Crystal  Symmetry  Case  Method  Remark  Result
In$_{2}$GaAlO$_{6}$  R3, No. 146  biaxial ε$_{∥}$ = +1%, (0001) plane  RPBE  -  hole mass (harmonic mean over directions) 1.984 m_e; energy relative to the unstrained cell 2.362 meV/atom; mean in-plane stress, positive in tension 3.503 GPa
CaF$_{2}$  Fm$\bar{3}$m, No. 225  biaxial ε$_{∥}$ = +0.5%, (001) plane  PW91  doubtful  hole mass (harmonic mean over directions) 2.032 m_e
WMoS$_{2}$Se$_{2}$  P3m1, No. 156  at 0.5 GPa  WC  -  hole mass (harmonic mean over directions) 0.767 m_e
SnZnO$_{2}$  P4mm, No. 99  at 3 GPa  r2SCAN+rVV10  -  hole mass (harmonic mean over directions) 0.648 m_e
TaVO5  P21/m  +2.4% biaxial strain in the (001) plane, other dimensions held  PBEsol  -  hole mass (harmonic mean over directions) 2.397 m_e; mean in-plane stress, positive in tension 6.552 GPa
Li3TaO4  Pmn21  +0.5% uniaxial strain along [001]  r2SCAN  doubtful  hole mass (harmonic mean over directions) 3.470 m_e
Ge$_{3}$N$_{4}$  Fd$\bar{3}$m, No. 227  with the lattice vectors of Si$_{3}$N$_{4}$  PBE  -  hole mass (harmonic mean over directions) 0.888 m_e
SnGeSi$_{2}$O$_{8}$  Cmm2, No. 35  biaxial ε$_{∥}$ = -1.6%, (100) plane  PBEsol+D3  -  hole mass (harmonic mean over directions) 1.359 m_e
SnF4  I4/mmm  -0.8% biaxial strain in the (001) plane  SCAN  -  hole mass (harmonic mean over directions) 3.006 m_e
Ba$_{3}$Al$_{2}$HfO$_{8}$  Cm, No. 8  -  PBE  -  hole mass (harmonic mean over directions) 1.816 m_e
TeSMo$_{2}$O$_{12}$  I4mm, No. 107  -  PBE  doubtful  hole mass (harmonic mean over directions) 2.023 m_e
ScB$_{7}$N$_{8}$  Cm, No. 8  +2% strain applied along the [010] axis  LDA  doubtful  hole mass (harmonic mean over directions) 1.843 m_e